{"compound": "GeSc2SeTe3", "space_group": "R3m", "method": "rev-vdW-DF2", "density of states within about 0.2 eV of the Fermi level [states/eV per atom]": 0.932}
{"compound": "L10 TiGa", "space_group": "P4/mmm", "system": "-2.4% [001] uniaxial strain", "method": "DFT-PBEsol", "density of states within about 0.2 eV of the Fermi level [states/eV per atom]": 0.720, "mean Fermi velocity [10⁵ m/s]": 4.220, "energy relative to the unstrained cell [meV/atom]": 3.767, "uniaxial stress, positive in tension [GPa]": -2.881}
{"compound": "Ni3PtSi4", "space_group": "Pm", "system": "+2.25% shear strain between [100] and [010]", "method": "WC", "density of states within about 0.2 eV of the Fermi level [states/eV per atom]": 0.306}
{"compound": "orthorhombic Rb2Cu3S4", "space_group": "Fmmm", "method": "DFT-r2SCAN", "density of states within about 0.2 eV of the Fermi level [states/eV per atom]": 0.863}